Calculated properties

We ran HSE06 on Mo2Ba4S5O3 (space group C2/m) (remark: doubtful: a missing or small moment may come from starting with too little spin, or none) and found that its calculated E_g is 0.0 eV.
When the (100) Ga5NPAs3 surface (space group Imm2) (7.6 Å film) is calculated with HISS, the E_vac − E_VBM is 5.5 eV.